{"formula": "In2Au4BiSb", "sg": "Amm2, orthorhombic", "case": "SL with (m, n) = (1, 1)", "xc": "r2SCAN", "mean bond length at the Bi site for 5-fold coordination [angstrom]": 2.977}